Computed values

Within HSE06 + transition-state theory with r2SCAN prefactors, H_i in a-InGaZnO4 (quench rate 3 K/ps) (168-atom sample no. 5) (remark: a learned potential made the glass; the activation energy is too high, to judge by measurements) is found to have a lg(D / cm² s⁻¹) at 100 °C for q = +1 of -15.5, a lg(D / cm² s⁻¹) at 200 °C for q = +1 of -12.6, a lg(D / cm² s⁻¹) at 300 °C for q = +1 of -10.7 and a lg(D / cm² s⁻¹) at 400 °C for q = +1 of -9.4.